Simulation summary

r2SCAN run on (332)-oriented Hf3TiSi4O16 surface (#115) finished: surface energy per unit area = 2.18 J/m²
r2SCAN run on Y4HfNb2O12 (#12) finished: E_form = -3.57 eV per atom
r2SCAN run on (2-10)-oriented CaSi2B2O8 surface (#2) finished: surface energy per unit area = 0.80 J/m²
r2SCAN run on (31-2)-oriented Ag2GaO3 surface (#12) finished: surface energy per unit area = 0.50 J/m²